formula & system & theory & remark & thermodynamic charge-state transition energy (+2/0) from the valence band top of Si0.5Ge0.5 [eV] \\
\hline
regular Si-Si bond with added 2 F near the interface of SiO2 on relaxed Si0.5Ge0.5(001) & Si0.5Ge0.5 side of interface 2, d = 0.7 Å & TASK & one site in one model; one charge is only metastable; the same calculation in HSE06 missed its lab check & -0.90 \\